Calculated properties

| Crystal | Symmetry | Functional | DOS near EF (about ±0.2 eV) [states/eV per atom] |
|---|---|---|---|
| CaWO3 | Pm-3m | DFT (r2SCAN) | 0.321 |